formula  space group  case  method  remark  result
H-phase Ti2AlC  -  ruthenium on the aluminum site, sublattice concentration 1/8  PBEsol  -  unit-cell parameter a 3.020 angstrom; c-axis length 13.60 angstrom; mean distance between the dopant and its 12 nearest neighbours 2.909 angstrom; ΔV/V (per-atom volumes) -1.461 %
ZrW2MoSe3S5  Pm  -  r2SCAN+D3(BJ)  -  electronic DOS in a window of about ±0.4 eV centered on the Fermi energy 0.251 states/eV per atom; enthalpy of mixing ΔH_mix from the Pmm2 end members ZrW2MoS8 and ZrW2MoSe8 8.050 meV/atom
Sr2TiCrO6  No. 225  -  TASK  -  electronic DOS in a window of about ±0.4 eV centered on the Fermi energy 0.297 states/eV per atom; spin polarisation near the Fermi level 99.87 %; largest on-site spin moment 2.238 μ_B
WAlO4  P21/c  (010) surface, 4.5 Å film  r2SCAN  -  surface energy per unit area 1.06 J/m^2
AsOF  P21  Se substituting for O, 12.5% Se  rVV10  -  mean distance between the dopant and its 2 nearest neighbours 2.469 angstrom; ΔV/V (per-atom volumes) 4.088 %
LaCo5P3  Cmcm  As substituting for P (6-fold site), 1 in 12  PET-OMAD-S (machine-learned potential)  -  substitutional energy 0.94 eV
LaCsSTe  No. 160  -  r2SCAN  -  volume per atom 37.9 Å³ per atom
TaNb2Ru5(100) slab  No. 55  13.5 Å thick film  PBEsol  -  surface energy per unit area 3.10 J/m^2
FeCo5(10-10) slab  No. 189  7.4 Å thick film  r2SCAN  -  workfunction 4.46 eV
InGeS3  -  neutral In vacancy in a sheet, 30-atom cell  HSE06  -  calculated largest Eg near the Fermi energy 1.182 eV; calculated energy of the lowest unoccupied state relative to the highest occupied state 0.000 eV
NiAu2Sn4(001) slab  No. 12  17.3 Å thick film  r2SCAN  -  avg. NN distance rNN 2.621 angstrom; slab thickness between the outermost nuclei 16.77 angstrom; shortest interatomic distance d_min 2.558 angstrom
CaCo2BP  I4mm  (100) surface, 7.2 Å film  LDA  -  electronic DOS in a window of about ±0.2 eV centered on the Fermi energy 0.531 states/eV per atom
Cs2TaBrCl3I2  Fmm2  -  PBEsol  -  B0 11 GPa
Ru3CuAl6  No. 38  -  r2SCAN+D3(BJ)-ATM  -  formation energy -0.61 eV/atom
HfW2C2  No. 166  neutral interstitial tungsten, 35 atoms per supercell, pure elements as reference  HSE06  doubtful: it includes the strain energy of another functional's geometry  ΔEf 6.74 eV
Ca2Mg3Ag  No. 194  -  LDA  -  electronic DOS in a window of about ±0.4 eV centered on the Fermi energy 0.623 states/eV per atom
Zr4Ta2Si3C2  No. 5  -  PBEsol  -  B0 130 GPa
MoPt2  C2/m  -  AM05  -  electronic DOS in a window of about ±0.4 eV centered on the Fermi energy 0.600 states/eV per atom
Mg3IrZn8  No. 156  silver on the magnesium site (next to 4 Mg and 12 Zn), sublattice concentration 1/9  vdW-DF  doubtful: it includes the strain energy of another functional's geometry  substitutional energy 0.10 eV
SrPd2Si2  No. 139  -  r2SCAN  -  volume per atom 18.5 Å³ per atom
AuIn(10-10) slab  No. 194  7.4 Å thick film  HSE06  doubtful: it includes the strain energy of another functional's geometry  surface energy per unit area 0.63 J/m^2
AuCu2  I4/mmm  (110) surface, 4.3 Å film  PBEsol  -  workfunction 5.08 eV
CsNaHgTe2  C2/m  neutral Hg vacancy, 30-atom cell, from the pure elements  r2SCAN  doubtful: the cell, or its vacuum, may be too small for this result  ΔEf 2.11 eV
LaYRhCu(110) slab  No. 216  9.9 Å thick film  r2SCAN+SOC  -  calculated Eg 0.00 eV